Crystal	Case	Theory	Remark	Gibbs energy of activation at 25 °C taken as the largest increase from the reactants or any preceding minimum [kJ/mol]	log10 of the Eyring rate constant per bond (s⁻¹) at 25 °C and 1 M etchant
aqueous cleavage of the Si-F bond of Si(OSiH3)3-F (a cluster model of fluorinated SiO2) by acid hydrolysis with H3O⁺	1 M etchant, 3 more waters treated explicitly, associative channel	ωB97M-V/C-PCM//B3LYP-D4	this method missed its lab check; probably too high, as the hydronium must stay beside the bond	120.4	-8.3